| crystal | space group | method | result |
|---|---|---|---|
| Ge₂Se₇W | C2/m | r²SCAN+rVV10 | calculated minimum direct band gap 0.16 eV |
| BiS₇Ta₂ | Pm | r²SCAN+rVV10 | magnetic moment 0.01 μB per atom |